First-principles data

Formula; System; Theory; Remark; Segregation energy from the sixth atomic layer to the fourth atomic layer (negative if favourable) [eV]
H-terminated 4H-SiC(000-1); neutral As atom on Si's site, A_cell = 0.98 nm²; r²SCAN+rVV10; "this method missed its lab check; a state is metallic, and so sensitive to the k-mesh"; 0.06